Simulation summary

## W2S3Se (space group P2_1/m)
r2SCAN+rVV10 results
remark: doubtful: it includes the strain energy of another functional's geometry
total-energy difference E − E(ordered Pmm2): -0.611 meV atom⁻¹

## CdZnSeTe (space group I-4m2)
PBE+D3 results
remark: doubtful: it includes the strain energy of another functional's geometry
total-energy difference E − E(ordered Pmm2): 4.741 meV atom⁻¹

## Pb2ZrGeO6 (space group I4mm), Amm2 ordering, 100% unlike pairs
DFT (PBEsol) results
remark: doubtful: it includes the strain energy of another functional's geometry
total-energy difference E − E(ordered Pmm2): -31.94 meV atom⁻¹

## Mo2S3Se (space group Pmc2_1)
MACE-MPA-0+D3(BJ) (machine-learned potential) results
total-energy difference E − E(ordered Pmm2): 0.957 meV atom⁻¹

## Sc2InGaN4 (space group C2)
WC results
remark: doubtful: it includes the strain energy of another functional's geometry
total-energy difference E − E(ordered Pmm2): 4.164 meV atom⁻¹

## ScInN2 (space group Pmmm)
DFT (PBEsol) results
total-energy difference E − E(ordered Pmm2): -18.86 meV atom⁻¹

## Ga3AlP2Sb2 (space group I212121)
DFT (PBE) results
total-energy difference E − E(ordered Pmm2): 0.078 meV atom⁻¹

## Pb2HfSnO6 (space group Amm2)
DFT-LDA results
remark: doubtful: it includes the strain energy of another functional's geometry
total-energy difference E − E(ordered Pmm2): -7.754 meV atom⁻¹

## InGaAl2N4 (space group P1)
DFT (PBEsol) results
total-energy difference E − E(ordered Pmm2): 0.942 meV atom⁻¹

## BaSrTi2O6 (space group Amm2)
HSE06 hybrid DFT results
remark: doubtful: it includes the strain energy of another functional's geometry
total-energy difference E − E(ordered Pmm2): 3.144 meV atom⁻¹

## Ga3AlSb4 (space group Amm2)
DFT (PBEsol) results
remark: doubtful: it includes the strain energy of another functional's geometry
total-energy difference E − E(ordered Pmm2): 0.027 meV atom⁻¹

## Ga4PAs3 (space group Fmm2)
DFT (PBE) results
total-energy difference E − E(ordered Pmm2): -0.793 meV atom⁻¹

## Hf3ZrO8 (space group Amm2)
SevenNet-l3i5 (machine-learned potential) results
total-energy difference E − E(ordered Pmm2): -0.012 meV atom⁻¹

## WMoO6 (space group Cmcm), Cmcm order with 67% unlike pairs
PET-OMat-S (machine-learned potential) results
total-energy difference E − E(ordered Pmm2): 8.930 meV atom⁻¹